Calculated properties

## Si substitution for Co at the Σ11 (113)[1-10] symmetric tilt GB in fluorite CoSi2, one antisite atom per 0.94 nm²
RPBE results
remark: not checked against measurements; the fracture surfaces are metastable
Rice-Wang change in work of separation per antisite atom, with the antisite atom left at its as-cleaved site (negative = embrittling): -1.03 eV

## Ru_Al substitutional defect at the Σ7 (321)[-111] symmetric tilt GB in RuAl (CsCl type), one antisite atom per 1.00 nm²
RPBE results
remark: not checked against measurements
Rice-Wang change in reversible work of separation per antisite atom (negative if embrittling), antisite atom at its energetically preferred site on either cleaved surface: 0.28 eV

## Ti substituting for Si at the metastable form of the coincidence interface of C54 TiSi2(001) with N-terminated TiN(111), one antisite atom per 1.38 nm², matched at 7:19 surface cells, rotated by 4.2°, TiN strained by -3.1% and -3.6%, with a the shortest axis and c the longest
PBEsol results
remark: the same calculation in r2SCAN missed its lab check; an idealized interface, with no sites tried inside the TiN; the clean interface may be only metastable; the fracture surfaces are metastable; the conductor would break within itself first
negative of the Rice–Wang embrittling potency for an antisite atom on the TiN fracture surface: -2.58 eV

## Si substituting for Ni at the (101) twin boundary in MnP-type NiSi, one antisite atom per 1.01 nm²
RPBE results
remark: not checked against measurements; the fracture surfaces are metastable
Rice-Wang change in reversible work of separation per antisite atom (negative if embrittling), antisite atom at its energetically preferred site on either cleaved surface: -0.81 eV

## Al substituting for Rh at the Σ3 (111)[1-10] symmetric tilt grain boundary in CsCl-type RhAl, one antisite atom per 0.61 nm²
r2SCAN results
remark: not checked against measurements; the fracture surfaces are metastable
Rice-Wang change in reversible work of separation per antisite atom (negative if embrittling), antisite atom at its energetically preferred site on either cleaved surface: -0.89 eV
change in work of separation normalised per unit area, antisite at its most stable site on either fracture surface: -0.23 J m-2
free-surface segregation energy in RhAl, antisite at its most stable site on either fracture surface, referenced to a bulk substitutional site (negative if bound): -2.69 eV

## Si substituting for Ti at the coincidence interface of C54 TiSi2(001) with bcc Ta(110), one antisite atom per 1.18 nm², matched at 6:15 surface cells, rotated by 10.7°, Ta strained by 1.6% and 0.2%, with a the shortest axis and c the longest
PBEsol results
remark: the same calculation in r2SCAN missed its lab check; an idealized interface, with no sites tried inside the Ta; the conductor would break within itself first
Rice–Wang ΔW_sep per antisite atom, antisite on the Ta fracture surface (negative = embrittling): -0.60 eV

## Si substituting for Ni at the Σ3 (111)[1-10] symmetric tilt grain boundary in fluorite NiSi2, one antisite atom per 0.88 nm²
RPBE results
remark: not checked against measurements
Rice-Wang change in reversible work of separation per antisite atom (negative if embrittling), antisite atom at its energetically preferred site on either cleaved surface: 0.13 eV

## W on the Si site at the (114)[1-10] symmetric tilt grain boundary in C11b WSi2, one antisite atom per 0.82 nm²
PBEsol results
remark: not checked against measurements; the fracture surfaces are metastable
Rice-Wang change in work of separation per antisite atom, with the antisite atom left at its as-cleaved site (negative = embrittling): 0.69 eV

## Al substituting for Cu at the coincidence interface of Al-terminated θ-CuAl2(001) with O-terminated α-quartz SiO2(0001), one antisite atom per 1.08 nm², matched at 3:5 surface cells, rotated by 15°, SiO2 strained by 3.5% and -0.4%
PBEsol results
remark: the same calculation in r2SCAN missed its lab check; an idealized interface, with no sites tried inside the SiO2; the partner has distorted; the conductor would break within itself first; the fracture surfaces are metastable; the bare oxygen-rich face may have a lower form
negative of the Rice–Wang embrittling potency for an antisite atom on the CuAl2 fracture surface: 0.17 eV

## Al substituting for Ru at the coincidence interface of RuAl(110) with N-terminated TiN(111), one antisite atom per 1.64 nm², matched at 13:21 surface cells, rotated by 11.3°, TiN strained by 1.7% and -1.2%
PBEsol results
remark: the same calculation in r2SCAN missed its lab check; an idealized interface, with no sites tried inside the TiN
negative of the Rice–Wang embrittling potency for an antisite atom on the RuAl fracture surface: 0.25 eV

## Ti substitution for Si at the (113) TB of C54 TiSi2, one antisite atom per 0.72 nm², with a the shortest axis and c the longest
RPBE results
remark: not checked against measurements; the fracture surfaces are metastable
Rice-Wang change in work of separation per antisite atom, with the antisite atom left at its as-cleaved site (negative = embrittling): 0.64 eV

## Si substituting for Co at the coincidence interface of Si-terminated CoSi2(111) with β-Si3N4(0001), one antisite atom per 0.49 nm², matched at 4:1 surface cells, rotated by 0°, Si3N4 strained by -1.2% and -1.2%
RPBE results
remark: the same calculation in r2SCAN missed its lab check; an idealized interface, with no sites tried inside the Si3N4; the fracture surfaces are metastable
negative of the Rice–Wang embrittling potency for an antisite atom on the CoSi2 fracture surface: -0.32 eV

## Mo substituting for Si at the coincidence interface of tetragonal MoSi2(110) with two sheets of graphene, one antisite atom per 0.71 nm², matched at 4:13 surface cells, rotated by 13.9°, graphene strained by 2.1% and 1.8%
r2SCAN+rVV10 results
remark: the same calculation in r2SCAN missed its lab check; an idealized interface, with no sites tried inside the graphene; may not be fully relaxed
Rice-Wang change in the work of separation per antisite atom (negative if embrittling) (antisite atom on the graphene fracture surface): 6.82 eV
change in the work of separation per area (antisite atom on the graphene fracture surface): 1.55 J/m²

## Ni substituting for Al at the Σ3 (112)[1-10] symmetric tilt grain boundary in CsCl-type NiAl, one antisite atom per 0.80 nm²
PBEsol results
remark: not checked against measurements
Rice-Wang change in reversible work of separation per antisite atom (negative if embrittling), antisite atom at its energetically preferred site on either cleaved surface: 0.38 eV

## Si substituting for Mo at the coincidence interface of tetragonal MoSi2(110) with Ru(0001), one antisite atom per 1.24 nm², matched at 7:19 surface cells, rotated by 4.2°, Ru strained by 1.6% and 1.3%
r2SCAN results
remark: this method missed its lab check; an idealized interface, with no sites tried inside the Ru; a lower structure may exist; a lower, rearranged form isn't counted; the conductor would break within itself first
Rice–Wang ΔW_sep per antisite atom, antisite on the Ru fracture surface (negative = embrittling): -1.21 eV
change in the work of separation per area (antisite atom on the Ru fracture surface): -0.16 J/m²

## Sc substituting for Al at the metastable form of the coincidence interface of Al3Sc(111) with N-terminated wurtzite AlN(000-1), one antisite atom per 1.16 nm², matched at 4:13 surface cells, rotated by 13.9°, AlN strained by 3.2% and 3.2%
PBEsol results
remark: the same calculation in r2SCAN missed its lab check; an idealized interface, with no sites tried inside the AlN; the clean interface may be only metastable; the fracture surfaces are metastable; a lower, rearranged form isn't counted; the conductor would break within itself first; includes a transfer of charge that parted faces wouldn't have
negative of the Rice–Wang embrittling potency for an antisite atom on the AlN fracture surface: -3.37 eV

## Al substituting for Ir at the metastable form of the coincidence interface of IrAl(110) with O-terminated α-quartz SiO2(0001), one antisite atom per 1.27 nm², matched at 10:6 surface cells, rotated by 0°, SiO2 strained by 1.4% and -0.6%
PBEsol results
remark: the same calculation in r2SCAN missed its lab check; an idealized interface, with no sites tried inside the SiO2; the partner has distorted; the clean interface may be only metastable; the conductor would break within itself first; the fracture surfaces are metastable; the bare oxygen-rich face may have a lower form
negative of the Rice–Wang embrittling potency for an antisite atom on the IrAl fracture surface: 0.86 eV

## Co substituting for Si at the coincidence interface of B20 CoSi(001) with Ta-terminated WC-type TaN(0001), one antisite atom per 1.54 nm², matched at 8:21 surface cells, rotated by 0°, TaN strained by -0.5% and -1.5%
PBEsol results
remark: the same calculation in r2SCAN missed its lab check; an idealized interface, with no sites tried inside the TaN; the interface was relaxed in a higher electronic state; the conductor would break within itself first
negative of the Rice–Wang embrittling potency for an antisite atom on the CoSi fracture surface: 0.89 eV

## Mo substituting for Si at the coincidence interface of tetragonal MoSi2(110) with β-Si3N4(0001), one antisite atom per 0.53 nm², matched at 3:1 surface cells, rotated by 29.9°, Si3N4 strained by 3.1% and 2.8%
RPBE results
remark: the same calculation in r2SCAN missed its lab check; an idealized interface, with no sites tried inside the Si3N4; the fracture surfaces are metastable; includes a transfer of charge that parted faces wouldn't have
negative of the Rice–Wang embrittling potency for an antisite atom on the Si3N4 fracture surface: 2.35 eV

## Ru substituting for Al at the coincidence interface of RuAl(110) with Si-terminated 3C-SiC(111), one antisite atom per 1.64 nm², matched at 13:20 surface cells, rotated by 16.1°, SiC strained by 0.8% and -1.3%
RPBE results
remark: the same calculation in r2SCAN missed its lab check; an idealized interface, with no sites tried inside the SiC; includes a transfer of charge that parted faces wouldn't have
negative of the Rice–Wang embrittling potency for an antisite atom on the SiC fracture surface: 1.89 eV

## Ni substituting for Si at the coincidence interface of Si-terminated NiSi2(111) with Si-terminated 3C-SiC(111), one antisite atom per 1.13 nm², matched at 9:13 surface cells, rotated by 13.9°, SiC strained by 2.9% and 2.9%
PBEsol results
remark: the same calculation in r2SCAN missed its lab check; an idealized interface, with no sites tried inside the SiC; the conductor would break within itself first
negative of the Rice–Wang embrittling potency for an antisite atom on the NiSi2 fracture surface: -0.23 eV

## Si substituting for Co at the coincidence interface of B20 CoSi(001) with two sheets of graphene, one antisite atom per 0.77 nm², matched at 4:15 surface cells, rotated by 15°, graphene strained by 0.8% and -3%
RPBE+D4 results
remark: the same calculation in r2SCAN missed its lab check; an idealized interface, with no sites tried inside the graphene; the interface was relaxed in a higher electronic state; the host has moments that may be an artifact
negative of the Rice–Wang embrittling potency for an antisite atom on the CoSi fracture surface: -0.20 eV

## W occupying Si sites at the coincidence-lattice interface of tetragonal WSi2(110) against N-terminated TiN(111), one antisite atom per 0.71 nm², matched at 4:9 surface cells, rotated by 0.2°, TiN strained by 1.2% and 0.4%
r2SCAN results
remark: this method missed its lab check; an idealized interface, with no sites tried inside the TiN
negative of the Rice–Wang embrittling potency for an antisite atom on the TiN fracture surface: 1.09 eV
work-of-separation change per unit area with the antisite atom on the TiN fracture surface: 0.25 J m-2

## Si substituting for Ni at the coincidence interface of Si-terminated NiSi2(111) with Ti-terminated TiN(111), one antisite atom per 0.88 nm², matched at 7:12 surface cells, rotated by 10.9°, TiN strained by -2.8% and -2.8%
r2SCAN results
remark: this method missed its lab check; an idealized interface, with no sites tried inside the TiN; the conductor would break within itself first
negative of the Rice–Wang embrittling potency for an antisite atom on the TiN fracture surface: -0.08 eV
work-of-separation change per unit area with the antisite atom on the TiN fracture surface: -0.01 J m-2

## Cu substituting for Al at the non-ground-state (metastable) Σ5 (310)[001] symmetric tilt boundary in θ-CuAl2, one antisite atom per 0.91 nm²
RPBE results
remark: not checked against measurements
Rice-Wang change in reversible work of separation per antisite atom (negative if embrittling), antisite atom at its energetically preferred site on either cleaved surface: 0.21 eV

## Cu substituting for Al at the metastable form of the coincidence interface of Al-terminated θ-CuAl2(001) with Ta-terminated WC-type TaN(0001), one antisite atom per 1.08 nm², matched at 3:15 surface cells, rotated by 15°, TaN strained by 0.1% and -3.7%
PBEsol results
remark: the same calculation in r2SCAN missed its lab check; an idealized interface, with no sites tried inside the TaN; the clean interface may be only metastable; the conductor would break within itself first; the fracture surfaces are metastable
negative of the Rice–Wang embrittling potency for an antisite atom on the TaN fracture surface: -0.88 eV

## Al substituting for Sc at the coincidence interface of Al3Sc(111) with Ti-terminated TiN(111), one antisite atom per 0.87 nm², matched at 1:4 surface cells, rotated by 0°, TiN strained by -3.4% and -3.4%
PBEsol results
remark: the same calculation in r2SCAN missed its lab check; an idealized interface, with no sites tried inside the TiN; the conductor would break within itself first
negative of the Rice–Wang embrittling potency for an antisite atom on the TiN fracture surface: 1.49 eV

## Ti substituting for Si at the coincidence interface of C54 TiSi2(001) with Ru(0001), one antisite atom per 0.79 nm², matched at 1:3 surface cells, rotated by 29.9°, Ru strained by 2% and 1.4%, with a the shortest axis and c the longest
r2SCAN results
remark: this method missed its lab check; an idealized interface, with no sites tried inside the Ru; the conductor would break within itself first
negative of the Rice–Wang embrittling potency for an antisite atom on the TiSi2 fracture surface: -0.79 eV
work-of-separation change per unit area with the antisite atom on the TiSi2 fracture surface: -0.16 J m-2

## Al replacing Ni at the coincidence heterointerface of NiAl(110) and the Ta-terminated (0001) face of WC-prototype TaN, one antisite atom per 1.51 nm², matched at 13:20 surface cells, rotated by 16.1°, TaN strained by 1.5% and -0.6%
r2SCAN results
remark: this method missed its lab check; an idealized interface, with no sites tried inside the TaN; the host has moments that may be an artifact; the conductor would break within itself first
negative of the Rice–Wang embrittling potency for an antisite atom on the NiAl fracture surface: -0.30 eV
work-of-separation change per unit area with the antisite atom on the NiAl fracture surface: -0.03 J m-2

## Si substituting for Co at the coincidence interface of Si-terminated CoSi2(111) with N-terminated WC-type TaN(0001), one antisite atom per 0.86 nm², matched at 7:12 surface cells, rotated by 10.9°, TaN strained by -2.2% and -2.2%
RPBE results
remark: the same calculation in r2SCAN missed its lab check; an idealized interface, with no sites tried inside the TaN; a lower structure may exist; the clean interface may be only metastable; the conductor would break within itself first; the fracture surfaces are metastable
negative of the Rice–Wang embrittling potency for an antisite atom on the CoSi2 fracture surface: -0.27 eV

## atom of aluminum replacing scandium at the coincidence interface joining the (111) face of Al3Sc to the (0001) face of ruthenium, one antisite atom per 0.87 nm², matched at 3:13 surface cells, rotated by 16.1°, Ru strained by 2.7% and 2.7%
RPBE results
remark: the same calculation in r2SCAN missed its lab check; an idealized interface, with no sites tried inside the Ru; the conductor would break within itself first
negative of the Rice–Wang embrittling potency for an antisite atom on the Al3Sc fracture surface: 0.57 eV

## Si substituting for Ti at the coherent interface of C54 TiSi2(001) with O-terminated α-quartz SiO2(0001), one antisite atom per 0.59 nm², matched at 1:1 surface cells, rotated by 0.1°, SiO2 strained by -2.9% and -3.4%, with a the shortest axis and c the longest
PBEsol results
remark: the same calculation in r2SCAN missed its lab check; an idealized interface, with no sites tried inside the SiO2; the conductor would break within itself first; the fracture surfaces are metastable; the bare oxygen-rich face may have a lower form
negative of the Rice–Wang embrittling potency for an antisite atom on the TiSi2 fracture surface: -1.68 eV